With TASK, we obtain for an As dangling bond (backed by two Ga and one Al) with S in place of the As near the interface of Al2O3 on As-terminated GaAs(001) (1.0 Å inside GaAs from interface 2, where its bottom As-terminated (001) surface meets Al2O3) (remark: one site in one model; shallow levels aren't counted) a stable charge state across the GaAs band gap of 0.00 e.